HSE run on VRuCoGa in No. 99 finished: min. optical phonon freq. at Γ (imag. as negative) = 144.3 cm⁻¹
GGA-PBEsol run on FeAl2B2 in No. 127 finished: min. optical phonon freq. at Γ (imag. as negative) = 211.1 cm⁻¹
MEAM (force field) run on V5Pd in No. 12 (remark: doubtful: it relaxed to a cell whose proportions differ from the given one's by over 8%) finished: min. optical phonon freq. at Γ (imag. as negative) = 152.1 cm⁻¹
GGA-PBEsol run on GaSiO3 in P-31m finished: min. optical phonon freq. at Γ (imag. as negative) = 183.5 cm⁻¹, average electronic part of the relative permittivity = 3.520, n∞ (orientational average) = 1.876, birefringence (ne − no) = 0.075
PET-OMAD-S (machine-learned potential) run on TiAu6Sn in C2/m finished: min. optical phonon freq. at Γ (imag. as negative) = 48.36 cm⁻¹
HSE run on W2GaC in No. 166 finished: min. optical phonon freq. at Γ (imag. as negative) = 60.71 cm⁻¹
PET-OMAD-S (machine-learned potential) run on MgSbS2I in C2/m finished: min. optical phonon freq. at Γ (imag. as negative) = 29.83 cm⁻¹
DFT-LDA run on SnSSe in No. 186, +1% (0001) biaxial strain finished: min. optical phonon freq. at Γ (imag. as negative) = 27.08 cm⁻¹
PET-MAD-S 1.6 (machine-learned potential) run on ThBi in No. 194 finished: min. optical phonon freq. at Γ (imag. as negative) = 77.72 cm⁻¹
GGA-PBEsol run on TiPtRu2 in No. 11 finished: min. optical phonon freq. at Γ (imag. as negative) = 103.6 cm⁻¹
PET-MAD-S 1.6 (machine-learned potential) run on B4PBiSb2 in No. 25 finished: min. optical phonon freq. at Γ (imag. as negative) = 86.67 cm⁻¹
rVV10 run on SnReS4 in No. 156 finished: min. optical phonon freq. at Γ (imag. as negative) = 25.85 cm⁻¹
GGA-PBEsol run on SrAuGa6 in No. 123 finished: min. optical phonon freq. at Γ (imag. as negative) = 30.49 cm⁻¹
MACE-MPA-0 (machine-learned potential) run on MnNiF6 in No. 148 finished: min. optical phonon freq. at Γ (imag. as negative) = 117.2 cm⁻¹
SevenNet-l3i5 (machine-learned potential) run on Fe10InSn in C2/m finished: min. optical phonon freq. at Γ (imag. as negative) = 42.54 cm⁻¹
PET-MAD-S 1.6 (machine-learned potential) run on TaMoN2 in No. 25 finished: min. optical phonon freq. at Γ (imag. as negative) = 136.3 cm⁻¹
vdW-DF2 run on Pt2Mg3 in No. 164 finished: min. optical phonon freq. at Γ (imag. as negative) = 71.84 cm⁻¹
MACE-MPA-0 (machine-learned potential) run on NiSbO4 in I41md finished: min. optical phonon freq. at Γ (imag. as negative) = 127.0 cm⁻¹
PET-MAD-S 1.6 (machine-learned potential) run on Hf2CSe in P63/mmc finished: min. optical phonon freq. at Γ (imag. as negative) = 70.05 cm⁻¹
HSE run on La2PtAuGa4Al8 in I4/mmm finished: min. optical phonon freq. at Γ (imag. as negative) = 64.07 cm⁻¹
GGA-PBEsol run on TiMoPd4 in No. 12 finished: min. optical phonon freq. at Γ (imag. as negative) = 117.2 cm⁻¹
GGA-PBEsol run on NiAgAs in No. 216 finished: min. optical phonon freq. at Γ (imag. as negative) = 147.6 cm⁻¹
SevenNet-0 (machine-learned potential) run on MnCoNiAu6 in Cm finished: min. optical phonon freq. at Γ (imag. as negative) = 38.57 cm⁻¹
PET-MAD-S 1.6 (machine-learned potential) run on Sc2PdCu2 in No. 139 finished: min. optical phonon freq. at Γ (imag. as negative) = 113.9 cm⁻¹